Calculated properties

## rutile TiO<sub>2</sub>, zinc substitutional on titanium, total magnetization (μB): 1 for q = -1, 0 for q = -2
HISS results
remark: one charge is never the lowest (negative U); depends on the cell's size; from an extrapolated curve; such values missed their lab check
Franck–Condon shift d<sub>FC</sub> in charge state -1, from the geometry of charge state -2: 1.61 eV
HR factor, q = -1, starting at the q = -2 geometry: 40

## planar-constrained hexagonal h-ZnO with 25% of the cations replaced by Cd, Zn<sub>36</sub>Cd<sub>12</sub>O<sub>48</sub> SQS supercell, one configuration, coherent with wurtzite (0001) at +1% biaxial strain
r²SCAN+rVV10 results
effective number of nearest neighbors of Zn: 3.3
mean interatomic distance from Zn to its bonded neighbors: 1.919 angstrom
effective number of nearest neighbors of Cd: 4.2
mean interatomic distance from Cd to its bonded neighbors: 2.165 angstrom
effective number of nearest neighbors of O: 3.3
mean interatomic distance from O to its bonded neighbors: 1.960 angstrom